Computed values

According to r2SCAN+U+rVV10, the neodymium copper oxide Nd4Cu2O7 (space group C2/m, #12) has a shear modulus of 53 GPa and a Young's modulus (Y) of 139 GPa.